Computed values

| Formula | Symmetry | Case | Functional | Remark | Result |
|---|---|---|---|---|---|
| potassium beryllium antimonide (KBe4Sb3) | P4/mmm | - | PBEsol | - | elastic constant C44 12.53 GPa; Poisson's ratio (Hill average) 0.371; longitudinal speed of sound in a polycrystal 3.363 km/s; transverse speed of sound in a polycrystal 1.523 km/s; elastic Debye temperature 184.6 K |
| VOCl2Br | C2/m | - | r2SCAN+D3(BJ) | doubtful | mean electron mass 2.11 electron masses |
| AuAgCl6 | P312 | +2.25% shear strain between [0001] and [1-100] | PBEsol | - | lowest optical phonon at the zone centre (negative if imaginary) 38.69 cm⁻¹ |
| Ca3SeSi2C | Cmmm | - | r²SCAN | - | mean distance from Si to its nearest neighbour 1.757 Å |
| nickel telluride (NiTe) | R-3m | - | rVV10 | without LO-TO splitting | top optical phonon 229 cm⁻¹ |
| ordered Mg0.2Hg0.8Se | I-4m2 | - | BLYP+D3(BJ) | - | calculated band gap 0.00 eV |
| Sc2TeSeH2 | P-6m2 | - | HISS | - | calculated band gap 1.71 eV |
| Hf2PtNiGe2 | R3m | - | CAM-B3LYP | - | calculated band gap 3.29 eV |
| strontium lead selenide (SrPb2Se3) | P-3m1 | - | SCAN+rVV10 | - | volume 29.6 Å³ per atom |
| δ-AuSn | - | biaxially strained by +1.2% in the (0001) plane | HSE06 | - | lowest optical phonon at the zone centre (negative if imaginary) 47.15 cm⁻¹ |
| cadmium tantalum nitride (CdTaN2) | P4/mmm | - | PBEsol | - | resistivity times mean free path, ρλ (mean over directions) 12.15 10⁻¹⁶ Ω m²; resistivity times mean free path, ρλ (in the basal plane) 11.26 10⁻¹⁶ Ω m²; resistivity times mean free path, ρλ (along c) 14.45 10⁻¹⁶ Ω m²; Poisson's ratio (Hill average) 0.327; longitudinal speed of sound in a polycrystal 5.765 km/s; transverse speed of sound in a polycrystal 2.921 km/s |
| magnesium titanium oxide (Mg2TiO4) | C2/m | - | SCAN | - | volume 11.5 Å³ per atom |
| LuMoO4Br | P-1 | - | DD-RSH-CAM+SOC | - | calculated smallest direct gap 4.523 eV |
| yttrium manganese iron silicide (YMnFeSi2) | I-4m2 | - | PBEsol+SOC | - | calculated band gap 0.00 eV |
| ordered CuIn0.5Al0.5Se0.5S1.5 | P1 | - | PBEsol | - | transverse speed of sound in a polycrystal 2.526 km/s; elastic Debye temperature 310.3 K |
| Cs2Ag2HfSe3S | P1 | - | r²SCAN | - | calculated smallest direct gap 2.766 eV |